DFT results

compound, space group, case, theory, 3D Li vacancy migration barrier [eV]
Li₂NH, "Cmcm, #63", "ion: Li, by: vacancy, directions: 3", "r2SCAN+rVV10 (on a learned potential's structures, which DFT didn't relax again where its forces were small, with any size correction from that potential's own relaxations)", 0.50
CsLi₂(NH₂)₃, "Cmcm, #63", -, "r2SCAN+rVV10 (on a learned potential's structures, which DFT didn't relax again where its forces were small, with any size correction from that potential's own relaxations)", 0.90
Li₅HO₂, "Imm2, #44", "ion: Li, by: vacancy, directions: 3", "r2SCAN (on a learned potential's structures, which DFT didn't relax again where its forces were small, with any size correction from that potential's own relaxations)", 0.30